Computed values

With r2SCAN+rVV10, we obtain for the reaction SiH2Cl2(g) → SiH2Cl* + Cl* (dissociative adsorption; the two halves go to the two atoms of one dimer) at whichever two nearby dimer atoms give the lowest path (bare Si and bare Si) on clean Si(001)-2×1, strained by −1.5% in its plane (2.29 nm² cell) a length of the new Si-Si bond in the product of 2.34 Å and a length of the new Cl-Si bond in the product of 2.08 Å.